clean Si(001)-(2×1) surface, εxx = εyy = −1.5%, neutral N atom on Si's site, 2.29 nm² cell by r²SCAN+rVV10 (remark: this method missed its lab check; includes a rearrangement of the surface; the dopant has lost some of that site's bonds) => E_seg, 9th → 2nd layer (negative if favorable) -0.97 eV